{"compound": "cobalt(II,III) oxide", "space_group": "#227", "system": "transition: Néel", "method": "r2SCAN+U fit to orders, Monte Carlo", "T_N from exchange constants fitted to spin-configuration energies [K]": 29, "expt.": "Néel temperature = 33 K (spinel, bulk)"}
{"compound": "Li2CoO3", "space_group": "Fddd", "method": "r2SCAN+U", "remark": "not an altermagnet", "current spin polarization P (maximized over direction) [%]": 0.00, "largest altermagnetic splitting between spin-up and spin-down bands [eV]": 0.00, "average altermagnetic (AM) splitting of opposite-spin bands [eV]": 0.000}
{"compound": "LiSr3RuO6", "space_group": "#167", "method": "DFT (r2SCAN)", "density ρ [g cm⁻³]": 5.21, "formation energy with respect to competing phases [meV per atom]": -64, "cohesive energy of the solid [eV atom⁻¹]": 5.22}
{"compound": "BiTa2S7", "space_group": "#6", "method": "r2SCAN+rVV10", "V/N [Å3/atom]": 21.9}